r2SCAN gives a Zn atom (bonded to 3 O; 2.40 Å from the defect) at an O vacancy holding two H (charge +2; as one H on metal and a hydroxyl; the missing O was bonded to 2 In and 1 Ga; nearest metals Ga at 1.7 Å, In at 2.0 Å, In at 2.3 Å, In at 3.6 Å and Zn at 4.6 Å) in amorphous InGaZnO4 of low density (4.75 g/cm³) (remark: not checked against measurements; a learned potential made the glass; without the cell's charged background, about 0.2 eV higher per unit of positive charge; with the core hole its sign may differ) a Zn 1s binding energy shift without final-state effects, relative to the Zn average in the defect-free film of 0.67 eV and an initial-state zinc 1s core-electron binding energy minus that of the same atom without the defect of 0.43 eV.